Computed values

diamond cubic Si (Fd-3m, no. 227), defect pair of hydrogen at an interstitial site and a substitutional indium atom (H$_{\mathrm{i}}$–In$_{\mathrm{Si}}$), charge 0, C1 but nearly Cs symmetry, local vibrational mode: the highest of 2, mainly a stretch of Si-H by PBEsol at r2SCAN's lattice (remark: rough, as the stretch pulls hard on its neighbours) → harmonic frequency calculated in the 64-atom host supercell with one k-point 2049 1/cm
SiO$_{2}$ (amorphous, surface OH: 4.1 nm⁻²), band of the skeletal bend at CH bonded to two C (mixed with the skeletal bend at C bonded to two C and Si; the 3rd highest in wavenumber of 3 such; one mode per cell) at the reacting site after the step O-H* + SiPh(OMe)3 → O-SiPh(OMe)2* + MeOH, cell covering 1.5 square nanometres by PBEsol (remark: such values missed their lab check in r2SCAN+rVV10; one small patch, and a learned potential made the glass; the product may have lower forms) → harmonic frequency 383 1/cm